DFT results

orthorhombic CoNi₃Si₄ in Pmc2₁, no. 26 (-3% biaxial strain parallel to (001)) was studied in SevenNet-l3i5 (machine-learned potential), where its elastic strain energy equals 10.92 meV atom⁻¹ and its direction-averaged in-plane stress σip (positive for tension) equals -4.750 GPa.
Within PET-OMat-S (machine-learned potential), tetragonal Ta₂MnRu₃ in P4/mmm, no. 123 is found to have a lowest optical phonon frequency at Γ (imaginary shown as negative) of 79.61 cm^-1.
Within r2SCAN+rVV10, orthorhombic CBr₂Te₄ in Pna2₁, no. 33 is found to have a calculated density of 5.003 g cm⁻³, a mean distance to the closest neighbouring atom of 2.345 Å, a unit-cell parameter a of 22.14 Å, a b lattice parameter of 4.348 Å, a c of 9.407 Å and a d_avg (Te site to first-shell neighbours) of 2.338 Å.
PuOs2Si2 in I4/mmm was studied in HSE06 hybrid DFT, where its average volume per atom equals 16.9 Å³/atom.
monoclinic Ti₈C₂N₃ in C2/m, no. 12 (external pressure of 6 GPa) was studied in v2-sregTM, where its density of states N(E) averaged over approximately EF ± 0.4 eV equals 0.501 states/eV per atom.
Within OFR2, trigonal VPt₂S₆ in P3̄m1, no. 164 (external pressure of 2 GPa) is found to have a magnetic moment per atom of 0.13 Bohr magnetons per atom.
orthorhombic BaScAuTe₃ in Cmcm, no. 63 (-2.4% biaxial strain parallel to (001)) was studied in r2SCAN meta-GGA, where its calculated electronic band gap equals 0.52 eV.
Within HSE06 hybrid DFT, rhombohedral Ga₅AgSeS₇ in R3m, no. 160 is found to have a calculated smallest valence-to-conduction band gap at the same k-point of 1.225 eV.
CuV2O6 in P-1 (+2% uniaxial strain along [001]) was studied in PBEsol+DMFT, where its maximum long-time d-shell magnetic moment in the paramagnetic phase equals 0.805 Bohr magnetons and its largest instantaneous d-electron local moment equals 0.934 Bohr magnetons.
triclinic Sn₄SiCGe₄ in P1, no. 1 (external pressure of 4 GPa) was studied in PET-OMat-S+D3(BJ) (machine-learned potential), where its average volume per atom equals 22.6 Å³/atom.
Within DFT-LDA, Ba2IrHgN in P4/mmm is found to have an elastic constant C33 of 333.1 GPa, an elastic constant C44 of 24.69 GPa, a polycrystalline Poisson's ratio ν (Hill average) of 0.308, a longitudinal acoustic velocity (polycrystalline average) of 3.557 km s⁻¹, a polycrystalline transverse sound velocity of 1.872 km s⁻¹ and an elastic Debye temperature θD of 215.4 K.
Within DFT (PBEsol), monoclinic TaNb₂VO₁₀ in Cm, no. 8 (external pressure of 6 GPa) is found to have an average volume per atom of 12.2 Å³/atom.
C4H6As10 in P21/c was studied in rev-vdW-DF2 (remark: doubtful: it includes the strain energy of another functional's geometry), where its E_form equals 0.56 eV atom⁻¹.
Within PBEsol+SOC, cubic Zr₄Ag₃Pt₅Sn₄ in P4̄3m, no. 215 is found to have a density of states N(E) averaged over approximately EF ± 0.4 eV of 0.421 states/eV per atom.
Within HSEsol, tetragonal Ti₂Fe₂Co₂AlGa in P4̄m2, no. 115 (constrained to the Ti₂Fe₂Ir₂AlGa lattice) is found to have a calculated electronic band gap of 1.11 eV.
Within vdW-DF3-opt1, orthorhombic Ga₃AlNBi₃ in Pmm2, no. 25 is found to have an average volume per atom of 25.1 Å³/atom.
Within MS-PBEl, Mo3Si4C7 in R3m (remark: doubtful: it includes the strain energy of another functional's geometry) is found to have an E_form of 0.19 eV atom⁻¹.
CrFe2Rh in I4/mmm was studied in MACE-MPA-0 (machine-learned potential), where its average volume per atom equals 12.4 Å³/atom.
hexagonal AlB₂As₃ in P6₃mc, no. 186 (constrained to the AlB₂P₃ lattice) was studied in DFT-LDA, where its density of states N(E) averaged over approximately EF ± 0.4 eV equals 0.138 states/eV per atom.
tetragonal NbCo₆Mo in P4/mmm, no. 123 was studied in DFT (PBEsol), where its density of states N(E) averaged over approximately EF ± 0.2 eV equals 1.046 states/eV per atom, its spin polarisation near the Fermi level equals -14.17 % and its maximum site-projected spin moment equals 0.949 Bohr magnetons.
orthorhombic CoNiSi₄ in Pmmn, no. 59 ((100) plane strained biaxially by +3%, remaining dimensions unchanged) was studied in r2SCAN meta-GGA, where its mean distance to the closest neighbouring atom equals 2.335 Å, its minimum first-shell distance around Co equals 2.328 Å and its longest Co–X distance (X = first-shell neighbor) equals 2.358 Å.
tetragonal FePd₂Ni₅ in I4/mmm, no. 139 (external pressure of 3 GPa) was studied in DFT (PBEsol), where its magnetic moment per atom equals 0.79 Bohr magnetons per atom.
VCo in Pm-3m (+1.5% uniaxial strain along [111]) was studied in DFT-LDA, where its orbital moment m_orb of the most strongly magnetic element equals 0.032 Bohr magnetons, its elastic strain energy equals 1.939 meV atom⁻¹ and its axial stress under uniaxial loading (tensile positive) equals 3.686 GPa.
Within HSE06 hybrid DFT, Pb5SO8 in P21/c (+1% biaxial strain in the (001) plane) is found to have a calculated electronic band gap of 3.34 eV.
rhombohedral Cs₄Hg₄Tl₄BiSb₃ in R3m, no. 160 was studied in SOGGA (remark: doubtful: the cell's symmetry or starting geometry may have kept it from a lower structure), where its density of states N(E) averaged over approximately EF ± 0.4 eV equals 0.518 states/eV per atom.
Within DFT-LDA, tetragonal Mn₇Pd₉ in I4/mmm, no. 139 (remark: doubtful: it includes the strain energy of another functional's geometry) is found to have an E_form of 0.00 eV atom⁻¹.
Within r2SCAN meta-GGA, monoclinic La₃AsS in P2₁/m, no. 11 is found to have an average volume per atom of 29.7 Å³/atom.
Within r2SCAN meta-GGA, hexagonal barium digermanide (BaGe₂) in P6/mmm, no. 191 (remark: doubtful) is found to have an average band velocity magnitude at EF of 5.113 10⁵ m/s.
tetragonal Fe₃GeO₄ in I4̄2m, no. 121 (external pressure of 1.5 GPa) was studied in DFT (PBEsol) (remark: not the ground state), where its density of states N(E) averaged over approximately EF ± 0.2 eV equals 0.695 states/eV per atom, its spin polarisation near the Fermi level equals -99.14 % and its maximum site-projected spin moment equals 3.381 Bohr magnetons.
orthorhombic InGa₄P₃Sb₂ in Imm2, no. 44 (ε_[001] = +0.8%, uniaxial) was studied in HSE06 hybrid DFT, where its average volume per atom equals 24.6 Å³/atom.
trigonal RbMgBiCl₆ in P312, no. 149 (external pressure of 1.5 GPa) was studied in HSE06+BSE, where its lowest direct exciton binding energy equals 1.155 eV, its energy of the lowest optically active exciton equals 3.933 eV, its strong-absorption edge at α = 10 × 10⁴ cm⁻¹ equals 3.836 eV, its optical reflectivity at a wavelength of 589 nm equals 11.30 % and its RI at 589 nm equals 2.013.
Within HSE06 hybrid DFT, monoclinic MgZn₂Cl₆ in C2/m, no. 12 is found to have an average electron effective mass of 0.42 m₀.